r²SCAN gives Cu2AuSnSe4 in I-42m a color coordinate L* of 54, a CIELAB red-green coordinate a* of 4, a CIELAB b* of -4 and a CIE 1976 a,b chroma of 6.